DFT results

| Formula | Symmetry | Method | Result |
|---|---|---|---|
| YTh3P4 | Pm-3m, No. 221 | r2SCAN meta-GGA | electric field gradient (EFG) V_zz at yttrium nuclei 0.00 ×10²¹ V/m²; electric field gradient (EFG) V_zz at thorium nuclei -0.60 ×10²¹ V/m²; asymmetry parameter of the electric field gradient at Th 0.00; abs(C_Q) for Th 45.2 MHz; max. NQR freq. (Th) 13.6 MHz |
| SrAu2Al2 | I4/mmm, No. 139 | r2SCAN meta-GGA | density of states at the Fermi level with spin-orbit coupling 0.46 per eV per atom |